First-principles data

α-cristobalite SiO2(101) with 4.9 single silanols per nm², band of the O-H stretch of OH bonded to Si (one mode per cell) at the reacting site after the step O-HfBr3* + NH3 → O-HfBr2(NH2)* + HBr (earlier: HfBr4 binds at O-H and loses Br as HBr), 1.6 nm² cell by DFT-PBEsol (remark: another conformer than in r2SCAN+rVV10; the product may have lower forms) -> mean length of the stretching bonds 0.976 Å